First-principles data

crystal; space group; theory; theoretical blueshift of the absorption onset from the bandgap [eV]; direct absorption onset at α = 10 μm⁻¹ [eV]; direct optical absorption coefficient α at λ = 589 nm [per μm]; ideal solar cell efficiency for a 0.5 μm thick absorber with direct absorption only [%]
Sr2ZnBiAs; P21/m; r2SCAN shifted to the HSE06 gap + spin-orbit coupling; 0.00; 1.54; 31; 14.3
La3InS6; P21212; r2SCAN shifted to the HSE06 gap; 0.63; 3.31; 0.091; 10.6
TlTiVCl6; C2/c; r2SCAN+U+rVV10 shifted to the HSE06 gap; 0.06; 2.35; 0.00; 9.2
C10H12Cl2CuN4O2; P-1; r2SCAN+rVV10 shifted to the HSE06 gap; 0.05; 3.22; 0.00; 11.4
CsAgCdF6; Imma; r2SCAN shifted to the HSE06 gap; 0.34; 4.63; 0.00; 4.5
BaAu2O2; I41/amd; r2SCAN shifted to the HSE06 gap + spin-orbit coupling; 0.17; 3.07; 0.00; 14.6
RbNaPuBr6; P-31c; r2SCAN+rVV10 shifted to the HSE06 gap; 0.07; 3.02; 0.00; 12.5
Li2PuSbS4; P2/m; r2SCAN shifted to the HSE06 gap; 0.36; 3.12; 1.4; 15.8
SnSb2Se5; P1; r2SCAN+rVV10 shifted to the HSE06 gap; 0.21; 2.64; 0.00; 14.8
SrBi4S7; Cm; r2SCAN+rVV10 shifted to the HSE06 gap; 0.58; 2.59; 0.75; 17.5
Rb2NaUS4; P2/m; r2SCAN+rVV10 shifted to the HSE06 gap; 0.38; 3.35; 0.00; 7.1
C4N4Te; P212121; r2SCAN+rVV10 shifted to the HSE06 gap; 0.02; 2.98; 0.00; 16.6
MnInSn2S5; P21; r2SCAN+rVV10 shifted to the HSE06 gap; 0.26; 1.36; 7.6; 15.4
FrYTe2; R-3m; r2SCAN+rVV10 shifted to the HSE06 gap; 0.76; 2.85; 0.00; 6.2
CdIn2Se4; I-42m; r2SCAN+rVV10 shifted to the HSE06 gap; 0.05; 2.99; 4.0; 26.2
CsMgP; P4/nmm; r2SCAN+rVV10 shifted to the HSE06 gap; 0.25; 3.25; 0.24; 13.3